Computed values

At the HSEsol level, SrLaAgSe₃ [C2/m] ((010) in-plane biaxial strain of -0.75%) shows a calculated smallest valence-to-conduction band gap at the same k-point of 1.695 eV.
At the QSGW level, KAlO₂ [P6₃/mmc] shows a calculated smallest valence-to-conduction band gap at the same k-point of 8.523 eV.
According to hybrid DFT (HSE06), Hg₂Zn₅S₇ [R3m] has a calculated smallest valence-to-conduction band gap at the same k-point of 1.394 eV and a hole conductivity effective mass (directional harmonic mean) of 0.510 m_0.
Experimentally, RbI (rocksalt, Fm-3m) has a band gap of 6.1 eV. According to DFT (r2SCAN), RbI [R3m] has a calculated smallest valence-to-conduction band gap at the same k-point of 4.314 eV.
At the mBEEF level, Mg4Sn3GeAs8 [P1] (+1% uniaxial strain along [001]) shows a calculated smallest valence-to-conduction band gap at the same k-point of 1.093 eV.
At the GLLB-SC level, C₆H₈N₂O₂ [P2₁/c] (at p = 6 GPa) shows a calculated smallest valence-to-conduction band gap at the same k-point of 3.267 eV.
At the TASK level, BaMgPH [P4/nmm] shows a calculated smallest valence-to-conduction band gap at the same k-point of 2.666 eV.
At the r2SCAN0+SOC level, AuScBrI3 [P1] shows a calculated smallest valence-to-conduction band gap at the same k-point of 4.095 eV.
According to DFT (r2SCAN), LaNbS₄ [I4₁/a] (lattice fixed to that of LaVS₄) has a calculated smallest valence-to-conduction band gap at the same k-point of 1.577 eV.
At the evGW0@PBEsol level, Al₃B₃N₃SbP₂ [P31m] ((0001) plane strained biaxially by +1.5%, remaining dimensions unchanged) shows a calculated smallest valence-to-conduction band gap at the same k-point of 1.329 eV and a median optical transition energy of 6.447 eV.
According to r2SCAN+D3(BJ), Ge2H2Cl4 [P21/c] (on the lattice of Si2H2Cl4) has a calculated smallest valence-to-conduction band gap at the same k-point of 4.577 eV.
According to DD-RSH-CAM, K2AuCuSe2 [C2/m] (on the lattice of Rb2AuCuSe2) has a calculated smallest valence-to-conduction band gap at the same k-point of 3.234 eV.
According to DD-r2SCANH, C₂H₇N₃S₂ [P-1] (at p = 2 GPa) has a calculated smallest valence-to-conduction band gap at the same k-point of 3.155 eV.
According to PBEsol0, La₃Ag₃Bi₄ [I-43d] has a calculated smallest valence-to-conduction band gap at the same k-point of 1.554 eV.
At the r2SCAN+rVV10 level, C₈H₉NOS [P-1] (at p = 1.5 GPa) shows a calculated smallest valence-to-conduction band gap at the same k-point of 3.687 eV.
At the evGW0@PBEsol level, ordered W₀.₇₅Mo₀.₂₅O₃ [I4mm] ((110) in-plane biaxial strain of +1%) shows a calculated smallest valence-to-conduction band gap at the same k-point of 1.383 eV.